First-principles data

When HfSTe (R-3m) is calculated with RPA@r2SCAN, the heat of formation is -1.35 eV per atom.

When InBAsSb (P4/mmm) is calculated with HSE12, the calculated bandgap is 0.00 eV.

When TiMn2ZnO6 (R3) is calculated with revPBE0, the calculated bandgap is 3.42 eV.

When antimony(III) oxide (C2/m) is calculated with r2SCAN+D3(BJ), the median optical excitation energy is 5.479 eV.

We ran SG4 on MgHg4Se2Te3 (I-4m2) and found that its bulk elastic modulus is 43 GPa.

When Hf5CrN6 (C2/m) is calculated with PBEsol+SOC (remark: not the ground state), the N(E) within ~0.4 eV of EF is 0.514 states/eV per atom and the largest local spin magnetic moment μ_spin is 0.001 Bohr magnetons.

When InAl4P2As3 (I-4m2) is calculated with SevenNet-0 (machine-learned potential), the bulk elastic modulus is 72 GPa.

When Ta7BaO9 (P4/mmm) is calculated with rSCAN (remark: doubtful: it includes the strain energy of another functional's geometry), the heat of formation is -2.54 eV per atom.

We ran GFN1-xTB (tight binding) on Nb2Mo3Se10 (Cm) (-1.2% biaxial strain in the (001) plane) (remark: doubtful: it relaxed to a cell whose proportions differ from the given one's by over 8%) and found that its mean atomic volume is 18.3 Å^3/atom.

We ran DFT-LDA on AlMn3Ta2 (P4/mmm) (under biaxial strain of -3.6% in the (110) plane, other dimensions fixed) and found that its net magnetization is 0.22 μB per atom.

We ran GGA-PBEsol on Sn2SeO5 (P-421c) and found that its effective mass of electrons is 1.38 m_0.

We ran PET-OMat-S (machine-learned potential) on Hg2MgSSe2 (P3m1) and found that its mean atomic volume is 22.5 Å^3/atom.

We ran evGW0@r2SCAN on HfSi3C4 (Amm2) (atomic ordering with Pm symmetry) and found that its onset of the high-absorption region (α ≥ 10/μm) is 3.246 eV, its reflectance at 589 nm is 26.88 %, its index of refraction at 589 nm is 3.153, its k at 589 nm is 0.001, its index of refraction at 193 nm is 2.757 and its k at 193 nm is 1.929.

When NdSiO (C2/m) is calculated with r2SCAN meta-GGA (remark: not the ground state), the net magnetization is 0.00 μB per atom.

We ran GGA-PBEsol on SrBaGe2Se4 (P2/m) and found that its lowest optical phonon frequency at Γ (imaginary shown as negative) is -44.77 cm-1.

When an isolated sheet of titanium disulfide is calculated with HSE06 hybrid DFT, the calculated lowest direct band-gap energy E_dir is 1.161 eV.